Calculated properties

1. amorphous SiO2 with 4.1×10¹⁴ OH/cm², reaction C6H15OSi* + H* → C6H16OSi at a full inhibitor layer of (tert-butyl)(dimethylamino)dimethylsilane (bound by SiMe2(tBu)(NMe2) + H* → SiC6H15* + C2H7N; 2.1 per nm²), cell footprint 1.45 nm²: ωB97M-V//r2SCAN+rVV10 (remark: r2SCAN+rVV10 missed its lab check on layers' densities and losses; one patch of a glass that a learned potential made; the products lie above the transition state; the slab has a lower form) activation energy (E_act) 1.37 eV
2. clean Si(001)-(2×1) under +1.5% biaxial strain, reaction PH3(g) → PH2* + H* (dissociative adsorption) at the two atoms of one dimer (bare Si and bare Si), cell cross-section 2.44 nm² parallel to the surface: HSE06-D3(BJ)//r2SCAN+rVV10 (remark: r2SCAN+rVV10 missed its lab check on barriers) E_a from the adsorbed state 0.75 eV, ΔE‡ measured from the infinitely separated reactants -0.66 eV, ΔE‡_rev 1.79 eV